Crystal & System & Functional & Remark & a lattice parameter [Å] \\
\hline
B1-phase ZnO with In occupying 12.5% of the cation sites and 6.25% of the cation sites vacant for charge compensation & zero external stress, random alloy modelled by one Zn39In6O48 SQS & LDA & not checked against measurements & 4.268 \\